DFT results

pristine Mo(110) compared to a-SiO2 with a surface OH density of 4.1 per nm², initial uptake of dichlorobis(cyclopentadienyl)hafnium with no inhibitor, p_precursor = 10 Pa by transition-state theory on rev-vdW-DF2//r²SCAN+rVV10 (no better than guessing on published processes) (remark: this method missed its lab check on sticking probabilities; first steps on ideal surfaces, not a film's selectivity; one patch of a glass that a learned potential made; the reference surface relaxed to a lower form; the slab has a lower form; this approach missed its lab check on selectivity; uptake on Mo(110) may be too high; uptake on SiO2 may be too low) → log10 of the uptake rate on Mo(110) over that on SiO2 (150 °C) 3.9, log10 of the uptake rate on Mo(110) over that on SiO2 (250 °C) 4.5, log10 of the uptake rate on Mo(110) over that on SiO2 (350 °C) 4.9